Computed values

Mo2Nb(100) surface (Fmmm, no. 69), d_slab = 7.9 Å
functional: RPBE
density of states within about 0.2 eV of the Fermi level: 1.026 states/eV per atom

ordered NiGe0.5Si0.5 (Pmm2, no. 25)
functional: r2SCAN meta-GGA
density of states within about 0.2 eV of the Fermi level: 0.299 states/eV per atom
mean Fermi velocity: 6.059 10⁵ m/s

FeB-type SiTi(010) surface, d_slab = 7.3 Å
functional: PW91
density of states within about 0.2 eV of the Fermi level: 0.694 states/eV per atom

orthorhombic NiGe (Pnma), (100) surface, 5.4 Å film
functional: DFT (PBE)
density of states within about 0.2 eV of the Fermi level: 0.676 states/eV per atom

MoSiC2 (P63mc), (11-20) surface, 6.2 Å film
functional: DFT (PBE)
density of states within about 0.2 eV of the Fermi level: 0.466 states/eV per atom

ordered Hf0.5Zr0.5Si (Pmc21, no. 26)
functional: r2SCAN meta-GGA
density of states within about 0.2 eV of the Fermi level: 0.212 states/eV per atom

LuVS6 (Pm), sheet, 2 layers
functional: vdW-DF-cx
density of states within about 0.2 eV of the Fermi level: 0.287 states/eV per atom

TiNbGe2 (Cmmm), (010) surface, 4.7 Å film
functional: RPBE
density of states within about 0.2 eV of the Fermi level: 0.663 states/eV per atom

Hf2Si(101) surface (I4/mcm, no. 140), d_slab = 6.0 Å
functional: DFT-LDA
density of states within about 0.2 eV of the Fermi level: 0.949 states/eV per atom

FeSb2 (Pnnm), (010) surface, 12.9 Å film
functional: DFT (PBE)
remark: doubtful
density of states within about 0.2 eV of the Fermi level: 0.652 states/eV per atom

Re(10-11) surface (P63/mmc, no. 194), d_slab = 8.7 Å
functional: DFT (PBE)
density of states within about 0.2 eV of the Fermi level: 0.794 states/eV per atom

GePdRuSi(100) surface (P21, no. 4), d_slab = 9.6 Å
functional: r2SCAN meta-GGA
density of states within about 0.2 eV of the Fermi level: 0.349 states/eV per atom